Calculated properties

Crystal & Space group & System & Functional & Remark & Result \\
\hline
ethylenediamine-mediated aqueous Si–N bond hydrolysis in the Si(NH$_{2}$)$_{3}$-NH$_{2}$ cluster model of SiN_x & - & associative attack at 1 molar etchant, with 3 more water molecules included explicitly & ωB97M-V/SMD//B3LYP-D4 & this method missed its lab check; ωB97M-V's Si-N barriers are far below those from measured etch rates & Gibbs free energy of activation ΔG‡ at 25 °C for the greatest climb from the reactants or any previously reached minimum 60.8 kJ mol⁻¹; log10 of the per-bond transition state theory rate in s⁻¹ at 25 °C in 1 M etchant 2.1; log_10 of the second-order transition-state theory rate constant per bond in M⁻¹ s⁻¹ (25 °C, dilute limit) 2.1 \\
amorphous In-Ga-Zn oxide (In:Ga:Zn = 2:1:3) & - & O atom (bonded to 2 In, 1 Ga and 1 Zn; 3.40 Å from the defect) at an O vacancy holding one H (charge -1; as H on metal; the missing O was bonded to 2 In and 1 Zn; nearest metals Zn at 1.8 Å, In at 2.1 Å, In at 2.3 Å, In at 3.3 Å and In at 3.4 Å) & HSE06 on r²SCAN geometries & such values missed their lab check; a learned potential made the glass; metals trap two of the electrons, and in HSE06 such forms are almost never as stable as charge +1; includes a lasting rearrangement of the glass & ¹⁷O quadrupole coupling C_Q (eQV_zz/h) 4.08 MHz \\
gaseous Hf(MeCp)2Me⁻ & - & singlet, anion of: methylbis(methylcyclopentadienyl)hafnium & PBE0-D3(BJ)//ωB97X-D3(BJ) & - & ΔE(singlet → triplet) excluding zero-point energy 0.19 eV \\
Heusler Pd$_{2}$ScAl & - & - & r²SCAN & not checked against measurements; the lattice has imaginary phonons at 295 K in one or more functionals & Pd-p fraction of the projected DOS at the Fermi energy 4 %; Pd d-state weight in the summed PDOS at E$_{F}$ 29 % \\
unsupported 8-cation-layer (101) slab cleaved from ferroelectric o-ZrO$_{2}$ (Pca21) & - & P$_{s}$ along c, 1 × (F⁻ on the + face, H⁺ on the − face) adsorbed per cell of area 37 Å² & r²SCAN+rVV10 & not checked against measurements & eff. coordination no., cation layer 1 from the positive-polarization side 5.1; eff. coordination no., cation layer 2 from the positive-polarization side 6.6; eff. coordination no., cation layer 3 from the positive-polarization side 6.8; eff. coordination no., cation layer 4 from the positive-polarization side 6.7; eff. coordination no., cation layer 5 from the positive-polarization side 6.7; eff. coordination no., cation layer 6 from the positive-polarization side 6.8 \\
amorphous Al$_{2}$O$_{3}$ with 7.2 OH/nm² & - & reaction O-H* + MoO2Cl2 → O-MoO2Cl* + HCl at a full inhibitor layer of CF3COOH (bound by CF3COOH + OH* → C2O2F3* + H2O; 3.6 per nm²), less one molecule per cell,, cell footprint 1.11 nm², gas pressure set to 10 Pa & transition-state theory on optB88-vdW//r²SCAN+rVV10 & not checked against measurements; one patch of a glass that a learned potential made; the slab has a lower form; with estimated vibrations & Arrhenius activation energy of the reaction from the adsorbed state at 400 °C 0.89 eV; log10 of the rate constant from the adsorbed state in s⁻¹ at 400 °C 6.6; log10 of the rate constant of the reverse reaction in s⁻¹ at 400 °C 10.0; lg(k$_{des}$/s⁻¹) for gaseous product desorption, T = 400 °C 13.1; log10 of the reaction probability per impingement at T = 400 °C -3.3 \\
elementary step Ni(CH$_{2}$CHCH$_{2}$)$_{2}$* → Ni(CH$_{2}$CHCH$_{2}$)* + CH$_{2}$CHCH$_{2}$* on NiSi(111) with mixed Ni/Si termination & - & - & harmonic transition-state theory on rev-vdW-DF2 & this method missed its lab check on barriers & log10 of the forward rate constant in s⁻¹ at 200 °C 6.6; log10 of the forward rate constant in s⁻¹ at 300 °C 7.6; log10 of the forward rate constant in s⁻¹ at 400 °C 8.4; log10 of the reverse reaction rate per site in s⁻¹ at unit coverages and 300 °C -6.1; common logarithm of the reaction probability per molecule striking the surface from the gas at 300 °C 0.0 \\
aqueous-phase Si–C scission by HF in the Si(OH)$_{3}$-CH$_{2}$SiH$_{3}$ cluster model of SiC or SiCO & - & 1 further explicit water, etchant at 1 mol/L, dissociative path & ωB97M-V/SMD//B3LYP-D4 & this method missed its lab check & gas-phase electronic contribution to ΔG‡ at 25 °C 97.4 kJ mol⁻¹; continuum solvation contribution to the Gibbs energy of activation at 25 °C 18.6 kJ mol⁻¹; ZPE correction to the activation free energy at 25 °C 3.6 kJ mol⁻¹; thermal enthalpy contribution to the Gibbs free energy of activation at 25 °C -2.1 kJ mol⁻¹; entropic barrier −TΔS‡ at 25 °C 47.0 kJ mol⁻¹ \\
an O vacancy near the interface of amorphous SiO2 on amorphous InGaZnO4 (model 2) & - & 1.2 Å into the amorphous InGaZnO4 from interface 1, at a site bonded to 1 In + 2 Zn & HSE06 & one site in one model; the defect moves or rebonds away from this site & spin-only total magnetic moment of the supercell, charge state +2 0.00 μ_B; minimum cross-vacancy Zn-In distance, q = +2 3.10 angstrom \\
low-density amorphous structure of InGaZnO$_{4}$ at 5.53 grams per cubic centimetre & - & Ga atom (bonded to 4 O at 1.80 to 1.89 Å) (the higher in coupling of 2 such), pristine, quenched model 5 & LAK on r²SCAN geometries & such values missed their lab check; a learned potential made the glass & C_Q(⁷¹Ga) 24.6 MHz \\
CuAu-ordered GaAlAs2 & P-4m2 & interstitial C, an ordered alloy & HSE06 & a lower state may be missing; a charge may not be stable; this method missed its lab check on levels & ZPL energy for hole capture by the -1 charge state 1.22 eV; lattice relaxation energy for hole capture by the -1 charge state 0.78 eV \\
cleavage of free ReO$_{2}$Br⁺ into ReOBr and O with the charge retained on the O fragment & - & - & ωB97M-V//ωB97X-D3(BJ) & not checked against measurements & energy change on dissociation at 0 K 10.65 eV \\